First-principles data

InGaZnO4 (amorphous, low density, 5.24 g/cm³), O atom (neighbours In at 2.09 Å (which has 4 O), In at 2.20 Å (6 O), In at 2.28 Å (5 O), In at 2.33 Å (6 O); 3.49 Å from the defect) at an O vacancy (charge +1; the missing O was bonded to 1 In, 1 Ga and 1 Zn; nearest metals Ga at 1.7 Å, In at 2.2 Å, Zn at 3.0 Å, Zn at 3.4 Å and Zn at 3.8 Å) by HSE06 on r2SCAN geometries (remark: a learned potential made the glass; this form is never the stable one in HSE06) → integrated s spin density within the atom's PAW sphere 0.003 electrons, on-site p spin magnetisation within the PAW radius 0.057 electrons